First-principles data

| crystal | system | theory | remark | Arrhenius E<sub>a</sub> for molecular desorption at 250 °C [eV] | log10 of the desorption prefactor of the molecularly adsorbed species in s⁻¹ at 250 °C | common logarithm of k<sub>des</sub> in s⁻¹ for the molecularly adsorbed species leaving intact at 150 °C | common logarithm of k<sub>des</sub> in s⁻¹ for the molecularly adsorbed species leaving intact at 250 °C | common logarithm of k<sub>des</sub> in s⁻¹ for the molecularly adsorbed species leaving intact at 350 °C | common logarithm of k<sub>des</sub> in s⁻¹ for the molecularly adsorbed species leaving intact at 450 °C |
|---|---|---|---|---|---|---|---|---|---|
| Cu2O(100) with 5.6 bridging OH per nm² (a model of copper's native oxide) | pyridine adsorbed, 1.43 nm² cell | transition-state theory on r²SCAN+rVV10 | not checked against measurements | 0.66 | 16.2 | 8.3 | 9.9 | 10.9 | 11.6 |